Calculated properties

| compound | symmetry | case | method | remark | result |
|---|---|---|---|---|---|
| BeCdZn2S4 | Cm | - | PBEsol | - | ΔHf -0.80 eV/atom |
| SrCo2Ge2 | Fmmm | - | r²SCAN | - | unit cell dimension a 5.639 Å; b-axis lattice constant 5.641 Å; unit cell dimension c 10.98 Å; ρ 6.672 g/cc; mean NN distance 2.497 Å; mean separation ⟨d⟩ between strontium and its 16 closest neighbors 3.310 Å |
| Hf2SnS3Se3 | R3 | at the lattice parameters of Hf2TiS3Se3 | HSE06 | - | calculated Eg^dir 1.515 eV |
| GaBNAs | P-6m2 | under an applied pressure of 1.5 GPa | MACE-MPA-0+D3(BJ) (machine-learned potential) | - | cell volume per atom 14.5 Å3/atom |
| InAlSb2 | R3m | - | r²SCAN | - | calculated Eg^dir 0.843 eV |
| VIrGe | F-43m | - | LDA (VWN) | - | calculated Eg^dir 0.960 eV |
| Y4MoAl3 | I4/mmm | - | LDA | doubtful: it includes the strain energy of another functional's geometry | ΔHf -0.23 eV/atom |
| Cs2TeO4 | I4/mmm | - | PBEsol | - | ΔHf -1.42 eV/atom |
| ScNbW4 | F-43m | at the lattice parameters of ScZrW4 | r²SCAN | - | electron-phonon resistivity at 300 K 12.7 uOhm cm |
| Mn3Ni2 | Immm | - | PBEsol+SOC | doubtful | total magnetic moment per atom 0.00 Bohr magnetons per atom |
| W5Nb3 | P-4m2 | - | PET-MAD-S 1.6 (machine-learned potential) | - | lowest zone-centre optic mode frequency (negative when imaginary) 100.3 1/cm |
| BaGaGe | P-6m2 | - | r²SCAN | - | D(E) averaged from about 0.2 eV below to about 0.2 eV above EF 0.424 states/eV per atom; average vF 5.861 10⁵ m/s; direction-averaged Drude plasma frequency 3.843 eV; free-carrier plasma energy in the ab plane 4.405 eV; Drude ħω_p (c-axis component) 2.345 eV; ρ × λ (directional average) 21.04 10⁻¹⁶ Ω m² |
| TiV2Ga3 | Cmmm | -2.4% axial strain in the [010] direction | r²SCAN | - | D(E) averaged from about 0.2 eV below to about 0.2 eV above EF 0.486 states/eV per atom; total energy per atom referenced to zero strain 2.916 meV atom⁻¹; applied uniaxial stress (σ > 0 for tension) -2.657 GPa |
| 3R-MoS2 | - | - | HSE06+D3(BJ) | - | calculated energy band gap 1.48 eV |
| TaNb2Mo2Rh | I4mm | - | r²SCAN | - | calculated energy band gap 0.00 eV |
| MnPd3O6 | Cmmm | - | HSE06 | doubtful | calculated energy band gap 0.75 eV |